Computed values

## In9 La1 Y2 (P4/mmm)
r2SCAN results
shear modulus μ: 29.4 GPa
Young's modulus of elasticity: 75.5 GPa
Poisson's ratio: 0.28
theoretical density: 7.36 g/cc
K: 58.5 GPa
AU: 0.02